Computed values

## zinc-blende GaP [F-43m], Li on Ga's site, charge -1, spin 1/2, about C3v symmetry, nucleus: P with 3 Ga at 2.34 Å and 1 Li at 2.54 Å, with the most spin
r2SCAN on HSE06 geometries results
remark: the isotropic part lacks core polarization
isotropic ³¹P hyperfine coupling a: 168 MHz
axial ³¹P hyperfine coupling b (A∥ = a + 2b): 124 MHz

## zinc-blende InP [F-43m], V_{In}-P_{In}, charge 0, spin 1/2, about Cs symmetry, nucleus: P with 4 In at 2.56 to 2.58 Å, 4.07 Å from the atom with the most spin, mean of 2 alike
DD-PBE0 on HSE06 geometries results
remark: a lower, rearranged state exists; the isotropic part lacks core polarization
isotropic ³¹P hyperfine coupling a: 29.4 MHz
axial ³¹P hyperfine coupling b (A∥ = a + 2b): 16.2 MHz